Computed values

[PBEsol] F9PdPt2 (P321): volume = 14.8 Å³ per atom
[PBEsol] Mo2S6Sr (C2/m): volume = 22.7 Å³ per atom
[HSE06] PtSiTa (P21/m): volume = 15.3 Å³ per atom
[r²SCAN] Nb5Si6Ta3 (Amm2): volume = 16.0 Å³ per atom
[r²SCAN] InNi4Pd2Sn (Amm2): volume = 13.8 Å³ per atom
[r²SCAN+D3(BJ)] AuBO2 (C2/c): volume = 13.0 Å³ per atom
[r²SCAN] Fe4Hf5Pd (P4/mmm): volume = 15.8 Å³ per atom
[PBEsol] Al8CePd2 (C2/m): volume = 17.3 Å³ per atom
[PET-OMAD-S (machine-learned potential)] AlCNb2 (Cm): volume = 14.3 Å³ per atom
[r²SCAN+D3(BJ)] AuAsO4 (C2/c): volume = 14.7 Å³ per atom
[r²SCAN] eta-N2Ti3: volume = 11.1 Å³ per atom
[PBEsol] Pb5S8Sn3 (Pmm2): volume = 24.8 Å³ per atom
[HSE06] YCuSe2 (P3m1): volume = 23.4 Å³ per atom
[vdW-DF-cx] Cs6AgAuO2 (P-6m2): volume = 35.7 Å³ per atom
[HSE06] AsH2Li4PSr2 (Amm2): volume = 16.6 Å³ per atom
[PBEsol] Cr3Ge2Mo3 (R32): volume = 13.3 Å³ per atom
[PBEsol] HgPb2Se3SnTe (Pm): volume = 27.8 Å³ per atom
[r²SCAN] BaCo2O3 (P2/m): volume = 14.7 Å³ per atom
[HISS] Cu2Ni6Pb11Sn (Pm): volume = 21.1 Å³ per atom
[HSE06] Cd2HgS3 (Cmc21): volume = 25.7 Å³ per atom
[r²SCAN] Co2Ge7Ni6SiY4 (I-42m): volume = 15.6 Å³ per atom
[GFN1-xTB (tight binding)] Al4As5Ga6P3Sb2 (C2): volume = 23.5 Å³ per atom
[r²SCAN] AuIn4PdSr2 (Amm2): volume = 25.3 Å³ per atom
[MACE-MPA-0 (machine-learned potential)] MgCdHgTe3 (Cm): volume = 36.2 Å³ per atom